First-principles data

## amorphous SiO2 surface with Si-CH3 species at an areal density of 4.1 nm⁻², surface C atom (bonded to 3 H, and to B of the adsorbate; 2.0 Å below the adsorbate-free surface's top heavy atom) beside reacted BF3 (split into CH3BF2 (with CH3 from the slab, with no bond to the surface) and F (on Si)), areal coverage of 0.69 per square nanometer
HSE06 ΔSCF on r2SCAN+rVV10 geometries results
remark: its lab check passed, but had no case like this; one small patch, and a learned potential made the glass; other products may be lower
C 1s core ionization energy (relative to the vacuum level of the surface with no adsorbate, calibrated using one experimental peak): 289.16 eV

## an isolated pair of neutral Sr and La atoms, lowest electronic state found, relative to the separate atoms
scalar-relativistic PBE0 results
remark: not checked against measurements
potential energy of interaction with the atoms 1.4 Å apart: 61.27 eV
potential energy of interaction with the atoms 1.5 Å apart: 42.99 eV
potential energy of interaction with the atoms 1.6 Å apart: 30.15 eV
potential energy of interaction with the atoms 1.8 Å apart: 14.58 eV
potential energy of interaction with the atoms 2 Å apart: 6.852 eV
potential energy of interaction with the atoms 2.2 Å apart: 3.124 eV

## breakup of the free negative ion GeH2Cl⁻ into GeH2 and Cl⁻ fragments
ωB97M-V//ωB97X-D3(BJ) results
remark: not checked against measurements
D(0 K): 1.72 eV

## aqueous [TeO2(OH)(H2O)]⁻ ion, sawhorse structure, 2S + 1 = 1
ωB97M-V/SMD//B3LYP-D4 with 12 explicit outer waters results
average total charge on the outer waters (IAO analysis): -0.46 e

## Si(110) surface with its remaining dangling bonds terminated by H, reaction Si3H8(g) → SiH(SiH3)2* + H* (dissociative adsorption) at two top atoms that surface each other across a trough (bare Si and bare Si), surface cell area 1.25 nm²
rev-vdW-DF2//r2SCAN+rVV10 results
remark: not checked against measurements
ΔE_ads before reaction (negative if bound): -0.54 eV
overall reaction energy, from the separated reactants to the product: -2.58 eV

## amorphous In-Zn oxide (In:Zn = 2:1), O atom (bonded to 1 In and 2 Zn; 2.74 Å from the defect) at interstitial H (charge -1; as H on metal; nearest metals In at 1.9 Å, In at 1.9 Å, In at 3.0 Å, In at 3.1 Å and In at 3.4 Å)
DFT-r2SCAN results
remark: not checked against measurements; a learned potential made the glass; the structure isn't a minimum in HSE06; usually not the lowest form at this charge; without the cell's charged background, about 0.2 eV higher per unit of positive charge; with the core hole its sign may differ
initial-state O 1s core-level binding energy shift relative to the O average in the defect-free film: -0.63 eV
ΔEB(O 1s, initial state) with respect to the same site in the defect-free cell: -0.06 eV

## Ge(100)-(2×1) with each dimer carrying OH on one atom and H on the other, OH always on the same side of the row, reaction O-H* + Hf(NEtMe)4 → O-Hf(NEtMe)3* + HNEtMe (first ligand exchange), surface cell area 1.28 nm²
r2SCAN+rVV10 results
d_Hf-O (new bond, final state): 1.95 Å

## the reaction SiCl2F2* → SiClF2* + Cl* on Si-terminated tetragonal WSi2(112)
harmonic transition-state theory on r2SCAN+rVV10//rev-vdW-DF2 results
remark: the same calculation in rev-vdW-DF2 missed its lab check on barriers; the saddle is mainly another motion than the bond's breaking
log10(kf/s⁻¹) at 200 °C: 7.1
log10(kf/s⁻¹) at 300 °C: 8.0
log10(kf/s⁻¹) at 400 °C: 8.6
log10(k_rev/s⁻¹) at 300 °C, per site at unit coverages: -4.6
log₁₀ of the surface reaction probability per collision from the gas phase at 300 °C: -5.5